Calculated properties

Task: estimate the r2SCAN+rVV10 with HSE06 band edges result for Pmc21 InGaN2(110) [wurtzite (10-10)] on Cmcm InPO4(010).
Answer: E$_v$(InGaN$_2$) - E$_v$(InPO$_4$) 0.923 eV and E$_c$(InGaN$_2$) - E$_c$(InPO$_4$) -2.01 eV

Task: estimate the r2SCAN+rVV10 with HSE06 band edges result for a tetragonal PbTiO$_3$(100)/tetragonal Cu$_2$S(101) stack.
Answer: E$_v$(PbTiO$_3$) - E$_v$(Cu$_2$S) -1.75 eV and E$_c$(PbTiO$_3$) - E$_c$(Cu$_2$S) -0.208 eV

Q: What does r2SCAN+rVV10 with HSE06 band edges give for a cubic Ag$_3$PO$_4$(110)/cubic AlSb(110) stack?
A: The E$_v$(Ag$_3$PO$_4$) - E$_v$(AlSb) is -1.26 eV and the E$_c$(Ag$_3$PO$_4$) - E$_c$(AlSb) is -1.05 eV.

Q: What does r2SCAN+rVV10 with HSE06 band edges give for a trigonal SrMg$_2$Sb$_2$(0001)/trigonal HfS$_2$(0001) stack?
A: The E$_v$(SrMg$_2$Sb$_2$) - E$_v$(HfS$_2$) is 1.59 eV and the E$_c$(SrMg$_2$Sb$_2$) - E$_c$(HfS$_2$) is 1.04 eV.

Q: What does r2SCAN+rVV10 with HSE06 band edges give for a tetragonal Mg$_2$NF(001)/rhombohedral Ba$_2$NF(10$\bar{1}$4) stack?
A: The E$_v$(Mg$_2$NF) - E$_v$(Ba$_2$NF) is -0.522 eV and the E$_c$(Mg$_2$NF) - E$_c$(Ba$_2$NF) is 1.31 eV.

Q: What does r2SCAN+rVV10 with HSE06 band edges give for a tetragonal Cu$_2$ZnGeTe$_4$(001)/cubic MgSe(100) stack?
A: The E$_v$(Cu$_2$ZnGeTe$_4$) - E$_v$(MgSe) is 0.789 eV and the E$_c$(Cu$_2$ZnGeTe$_4$) - E$_c$(MgSe) is -1.36 eV.

Task: estimate the r2SCAN+rVV10 with HSE06 band edges result for Pnma BiCuS2(001) on P-3m1 CaCd2P2(0001).
Answer: E$_v$(BiCuS$_2$) - E$_v$(CaCd$_2$P$_2$) -1.03 eV and E$_c$(BiCuS$_2$) - E$_c$(CaCd$_2$P$_2$) -1.44 eV

Task: estimate the r2SCAN+rVV10 with HSE06 band edges result for a monoclinic La$_2$SiO$_5$(100)/cubic CaO(100) stack.
Answer: E$_v$(La$_2$SiO$_5$) - E$_v$(CaO) -0.759 eV and E$_c$(La$_2$SiO$_5$) - E$_c$(CaO) 0.171 eV